Simulation summary

[HSE06+D3(BJ)] CdI3Na (C2/m) (remark: without LO-TO splitting): highest phonon wavenumber at q = 0 (without LO–TO splitting) = 176 cm-1